NiSi2 (space group Fm-3m) by GGA-PBE (remark: without LO-TO splitting) => maximum zone-center phonon frequency (no LO-TO splitting) 314 1/cm
SnMoS$_4$ (space group P$\bar{6}$m2, hexagonal), +1.5% biaxial strain in the (0001) plane by r2SCAN+rVV10 (remark: without LO-TO splitting) => maximum zone-center phonon frequency (no LO-TO splitting) 418 1/cm
MgGeN$_2$ (space group P3m1, trigonal), at 8 GPa by PET-OMat-S (machine-learned potential) (remark: without LO-TO splitting) => maximum zone-center phonon frequency (no LO-TO splitting) 823 1/cm
Ta$_2$CuAl (space group Pmmm, orthorhombic) by GGA-PBE (remark: without LO-TO splitting) => maximum zone-center phonon frequency (no LO-TO splitting) 339 1/cm